Computed values

[PBEsol on r2SCAN+rVV10 geometries] ferroelectric Pca2_1 ZrO2(001) film sandwiched between Mo(110) electrodes under short-circuit conditions, 8 cation planes thick, bcc Mo strained to fit the film, abrupt single-domain model, polarization counted from cubic fluorite, with 1/2 F added for each outermost cation at its top interface, polarized away from the top interface (remark: not checked against measurements): Δ(E_CBM − EF) at the top interface relative to the stoichiometric termination = 0.03 eV
[r²SCAN] excess Co atom in non-crystalline In2O3, for q = -1, averaged over cells with only the lowest-energy site of each counted (remark: this method missed its lab check; a learned potential made the glass; charge or spin leaves the guest in some cells): distance from Co to its nearest neighbor = 1.88 Å
[HSE] monoclinic zirconium(IV) oxide (P21/c), Ge-Ta pair (Ge_{Zr}–Ta_{Zr}), minimum-energy configuration at every charge state (remark: not checked against measurements): P_min (q = +1, EF at VBM), lowest principal value of the elastic dipole tensor Pij (P > 0 for expansion) = -20.2 eV, P2 (principal elastic dipole components ordered P1 ≤ P2 ≤ P3, positive = expansive), q = +1, EF = E_VBM = -12.3 eV, largest elastic dipole eigenvalue at charge +1, Fermi energy at the valence-band maximum (positive if the lattice expands) = -1.9 eV
[HSE06 ΔSCF on r2SCAN+rVV10 geometries] unpassivated germanium (100) in the p(2×2) tilted-dimer structure, C atom (in C4H10Ga; bonded to 3 H and C; one of 2 alike) of reacted GaEt3 (split into C4H10Ga (on Ge) and C2H5 (on Ge)), coverage = 0.78/nm2 (remark: its lab check passed, but had no case like this; other products may be lower): C 1s BE (vs. E_vac of the adsorbate-free surface, one-point calibration to experiment) = 289.29 eV
[DD-PBE0 on HSE06 geometries] rocksalt magnesium monoxide, N-Na pair (N_{O}–Na_{Mg}), charge 0, spin 1, about C2v symmetry, nucleus: Mg with 5 O at 2.02 to 2.12 Å and 1 N at 2.22 Å, 2.22 Å from the atom with the most spin, mean of 4 alike: ²⁵Mg quadrupolar coupling constant CQ = 2.38 MHz, Voronoi atomic spin population ρ = 0.007 electrons
[PBE0-D3(BJ)//ωB97X-D3(BJ)] initial complex of TiH3F with BH3 on the gas-phase ligand-exchange pathway to TiH4 + BH2F, multiplicity: singlet (remark: not checked against measurements): H − H(separated reactants) at 298 K = -248.6 kJ/mol
[r2SCAN+rVV10] rock salt AlN with C on 4.17% of the anion sites and O on 4.17% of the anion sites, Al48C2N44O2 cell at its equilibrium lattice parameters: average effective coordination number of Al = 6.0, average length of bonds to Al = 2.021 Å, average effective coordination number of N = 6.0, average length of bonds to N = 2.020 Å, average effective coordination number of O = 5.9, average length of bonds to O = 2.082 Å
[r2SCAN+rVV10] rutile-phase SnO2(110) without adsorbates, reaction Hf(NMe2)4 → Hf(NMe2)3* + NMe2* (dissociative adsorption), surface cell area 1.29 nm² (remark: other bonds change too; sensitive to the slab's thickness): zero-point vibrational contribution to the energy of reaction, with the separated reactants as the zero of energy and the product as the final state = -0.01 eV
[rev-vdW-DF2] bilayer of α-In2Se3-type Al2Se3 (fourfold side up) on α-In2Se3-type Al2Se3 (fourfold side down) in AbBcA BcAaB stacking, stacking sequence read from the bottom up, capital letters denote anions (remark: not checked against measurements): energy of the valence band top measured from the vacuum level above = -4.863 eV, CBM vs. vacuum (top surface) = -3.286 eV
[LAK on r2SCAN geometries] a-InZnO (In:Zn = 1:1), Zn atom (bonded to 4 O; 3.19 Å from the defect) at an O vacancy with one H 4.1 Å away (charge -1; as H on metal; the missing O was bonded to 2 In and 2 Zn; the metals nearest to the vacant site are Zn at 1.6 Å, In at 1.8 Å, In at 2.5 Å, In at 3.1 Å and Zn at 3.3 Å) (remark: such values missed their lab check; a learned potential made the glass; metals trap two of the electrons, and in HSE06 such forms are almost never as stable as charge +1): ⁶⁷Zn quadrupolar coupling constant C_Q = 17.2 MHz
[RPBE on rescaled r2SCAN geometries] MoN (Pnma), P trapped at a vacancy of Mo (remark: not checked against measurements; the small cell strains the interstitial, raising its energy): log10 of the vacancy concentration per host atom required to trap 50% of the P at 100 °C = -20.9, log10 of the vacancy concentration per host atom required to trap 50% of the P at 400 °C = -11.7, log10 of the vacancy concentration per host atom required to trap 50% of the P at 800 °C = -7.4
[optB88-vdW//rev-vdW-DF2] Ni(CH2CHCH)Cp adsorbed on Al-terminated NiAl(100) (remark: the same calculation in rev-vdW-DF2 missed its lab check): ΔEf (vs. Ni(s), CH4(g), H2(g)) = 6.14 eV
[r²SCAN] Zn substituting for Si at the (131) twin boundary in C54 TiSi2, substituting for Si 2.7 Å from the boundary plane, one solute atom per 0.73 nm², with a the shortest axis and c the longest (remark: not checked against measurements): segregation energy from substitutional solution in the TiSi2 bulk (negative when the solute is bound) = -0.29 eV
[PBEsol on r2SCAN geometries] P at an Zr site in a-ZrB2, averaged over the different sites (remark: not checked against measurements; a learned potential made the glass; some hops differ from the host atom's; sites were chosen for an easy hop of the host's atom): energy gained on bringing a Zr vacancy from far away to a neighbouring site = 0.36 eV, relative activation energy for vacancy hopping vs Zr (barrier difference less binding) = -1.14 eV
[RPBE//rev-vdW-DF2] RuF5 on the (0001) surface of ruthenium precovered with 7.9 CO species per nm², 1.02 nm² surface supercell (remark: the same calculation in rev-vdW-DF2 missed its lab check on clean surfaces): binding energy to the surface (negative if bound) = -0.72 eV, change in adsorbate binding energy from the clean surface (positive = weakened, negative = strengthened) = 2.10 eV
[r²SCAN] hafnium(IV) carbide (HfC) (Fm-3m), interstitial F (F_{i}) diffusion, equilibrium configuration F replacing C (host C ejected), highest transition state for diffusion in 3D, 1-fold C coordination: q_Bader(F) = -0.75 e, volume of the F atom's Bader basin = 7.5 Å^3
[rev-vdW-DF2] α-Al2O3(0001) (hydroxylated, bridging OH: 15.3 nm⁻²), band of the O-H stretch of OH bonded to two Al (the lower in wavenumber of 2 such; 3 modes per cell) at the reacting site before the step Ru(dmbd)(CO)3 → Ru(dmbd)(CO)2* + CO (dmbd = 2,3-dimethylbutadiene), 1.4 nm² supercell (remark: not checked against measurements): infrared intensity I⊥ (per cell, field perpendicular to the surface plane) = 19 km/mol
[HSE06 on r2SCAN geometries] a-InGaZnO (In:Ga:Zn = 1:1:2), H atom (of a hydroxyl; nearest O at 1.002 and 1.67 Å; its O has Ga at 1.87 Å (which has 4 O), Zn at 1.94 Å (4 O)) at interstitial H (charge -1; as a hydroxyl; nearest metals Ga at 2.3 Å, Zn at 2.4 Å, In at 3.0 Å, Ga at 3.1 Å and In at 3.1 Å) (remark: such values missed their lab check, which had only other elements; a learned potential made the glass; it may ionize in a larger cell; metals trap two of the electrons, and in HSE06 such forms are almost never as stable as charge +1): ²H quadrupolar coupling constant (C_Q) = 0.187 MHz, asymmetry parameter η of the electric field gradient tensor = 0.15
[RPBE//rev-vdW-DF2] the reaction SiH3Cl* → SiH3* + Cl* on Si-terminated CoSi2(111) precovered with 1.3 iPr-amd per nm², 1.49 nm² cell, iPr-amd: N,N'-diisopropylacetamidinate (remark: the reactant is unbound in this method, so this means little): activation energy from the adsorbed reactant = 1.43 eV
[PBEsol ΔSCF on r2SCAN+rVV10 geometries] bare Al(111), Si atom (bonded to 2 N and 2 C) of intact adsorbed SiMe2(NMe2)2, coverage 0.91 per nm² (remark: its lab check passed, but had no case like this; the hole is probably overscreened in this small cell): Si 2p3/2 binding energy (referenced to the Fermi level, calibrated to one measured line) = 102.07 eV
[HSE06 at r2SCAN's lattice] monoclinic hafnium(IV) oxide (P21/c), Nb-Si pair (Nb_{Hf}–Si_{Hf}), charge 0, C1 symmetry, local vibrational mode: the 2nd highest of 2, mainly a stretch of O-Si (remark: its lab check passed, but had no case like this; may lie within the host's longitudinal optical band): harmonic vibrational frequency = 873 cm-1
[HSE06 ΔSCF on r2SCAN+rVV10 geometries] α-cristobalite SiO2(101) with 4.9 Q³ silanols/nm², C atom (in C4H12NO3Si; bonded to 2 H, N and C) of the adsorbed product of the step O-SiH2(NEt2)* + O3 → O-SiH2(NEtCHMe-OOOH)* (earlier: SiH2(NEt2)2 binds at O-H and loses NEt2 as HNEt2), coverage = 0.61/nm2 (remark: its lab check passed, but had no case like this; the product may have lower forms): C 1s BE (vs. E_vac of the adsorbate-free surface, one-point calibration to experiment) = 291.43 eV
[PBEsol at r2SCAN's lattice] beta-gallium sesquioxide, Be-Hf pair (Be_{Ga}–Hf_{Ga}), charge state 0, on 6-fold and 4-fold coordinated Ga sites, C1 symmetry: ⟨d(Be–O)⟩ over 2 O neighbors of the defect Be = 1.652 Å
[transition-state theory on rev-vdW-DF2 with r2SCAN+rVV10's prefactor] a single Cr adatom on Si(100)-(2×1), with one H on each dimer atom (remark: the same calculation in r2SCAN+rVV10 missed its lab check on barriers; the adatom is metastable, as it's lower once it enters or rearranges the surface; it lies within the top layers, so is no ordinary adatom; assumes that the spin changes freely along the path): jump rate per path along the easiest diffusion direction at 25 °C = 8700 s⁻¹, jump rate per path along the easiest diffusion direction at 100 °C = 490000 s⁻¹, jump rate per path along the easiest diffusion direction at 250 °C = 4.8e+07 s⁻¹, jump rate per path along the easiest diffusion direction at 400 °C = 6.1e+08 s⁻¹
[HSE06 ΔSCF on r2SCAN+rVV10 geometries] bare Cu2O(111), F atom (in C2F3O2; bonded to C; one of 3 alike) of reacted CF3COOH (split into C2F3O2 (on Cu) and H (on O)), coverage 0.81 per nm² (remark: not checked against measurements; another termination may be more stable; the surface is metastable, as it has a lower form; includes a rearrangement of the slab; other products may be lower; less sure, as electrons probably drifted into a level that the hole pulls down): F 1s binding energy shift relative to F bonded to C in gas-phase CF3COOH = -1.72 eV
[PBEsol on HSE06 geometries] 4H-SiC substrate with its polar faces covered by nitrided SiO2, interstitial H (charge -1; 2.5 Å into the 4H-SiC from the interface at the Si face (0001) of 4H-SiC; nearest its centre are H at 0.0 Å, Si at 1.7 Å and Si at 1.8 Å) in a stack (remark: atoms' shifts narrowly missed their lab check; one small model of the interface): mean defect-induced chemical shift of the silicon 2p binding energy (initial state, 2 atoms at 3.5 Å from the defect centre) = -0.42 eV, initial-state C 1s XPS shift produced by the defect at a single atomic site 3.6 Å from its center = -0.36 eV, mean defect-induced chemical shift of the silicon 2p binding energy (initial state, 3 atoms at 3.6 Å from the defect centre) = -0.42 eV
[DD-r2SCAN] beta-Si3N4 (P63/m), B on Si's site next to a vacancy of N, on the N site with 3 Si neighbours at a mean 1.73 Å, net spin 0 μB at charge +2 and 1 μB at charge +1 (remark: one charge is never the lowest (negative U); such values missed their lab check): E(q = +2, Req of q = +1) − E(q = +2, Req of q = +2) = 1.98 eV, Huang–Rhys S of the final charge state +2 after a vertical transition at the geometry of charge state +1 = 61, effective vibrational energy ħΩ of the charge +2 state along the +2/+1 configuration coordinate = 30 meV, E(q = +1, Req of q = +2) − E(q = +1, Req of q = +1) = 2.26 eV, Huang–Rhys S of the final charge state +1 after a vertical transition at the geometry of charge state +2 = 55, effective vibrational energy ħΩ of the charge +1 state along the +2/+1 configuration coordinate = 38 meV
[RPBE] tantalum(III) nitride (TaN) (P-62m), ε polymorph, slip plane (01-10), shear direction [0001], all other stresses zero (remark: not checked against measurements; in r2SCAN an instability sets in before the peak): shear strain (engineering) at peak stress = 24.5 %
[GGA-PBEsol] platinum (Pt) (Fm-3m), B step edge (close-packed, triangular microfacet) on the (111) face, non-reconstructed (553) vicinal slab, 1 ML step height, 10.4 Å terrace width (remark: the same calculation in r2SCAN+rVV10 missed its lab check): step formation energy E_step per unit cell along the step = 328 meV, E_step per unit length = 118.4 meV/Å
[r2SCAN with half a core hole] amorphous In-Ga-Zn oxide (In:Ga:Zn = 3:2:1), O atom (neighbours Ga at 1.88 Å (which has 4 O), Ga at 1.95 Å (3 O), Zn at 2.01 Å (5 O), In at 2.32 Å (5 O); 2.52 Å from the defect) at an O vacancy (charge 0; the missing O was bonded to 2 In, 1 Ga and 1 Zn; nearest metals Zn at 1.5 Å, Ga at 1.7 Å, In at 2.2 Å, In at 2.7 Å and In at 3.2 Å) (remark: such values missed their lab check; a learned potential made the glass): chemical shift of the O K absorption edge onset vs. the same atom with the defect absent = -0.98 eV, defect-induced shift of the same atom's O K-edge absorption centroid = -0.42 eV
[HISS + transition-state theory with a kT/h prefactor] a Ge dangling bond (backed by two Si and one Ge) near the interface of SiO2 on relaxed Si0.5Ge0.5(001), 0.5 Å into the Si0.5Ge0.5 from interface 2, total charge +1, reaction: Ge-H + H in a bond of the channel → bare Ge + H2 (remark: one path at one site in one model; the same calculation in HSE06 missed its lab check): zero-point-corrected log10 of the reverse reaction rate in s⁻¹ at 125 °C = 3.4, zero-point-corrected log10 of the reverse reaction rate in s⁻¹ at 400 °C = 7.5
[r²SCAN] hexagonal lanthanum sesquioxide (P-3m1), Al-vacancy pair (Al_{La}–Vac_{O}), charge +2, on the O site with 6 La at 2.73 Å and the O site with 4 La at 2.37 to 2.45 Å, atom: O with 1 Al at 1.80 Å and 3 La at 2.45 to 3.00 Å, 1.8 Å from the defect: net Bader charge on O in the ground state = -1.53 e, Δq_Bader(O) relative to the pristine bulk = -0.17 e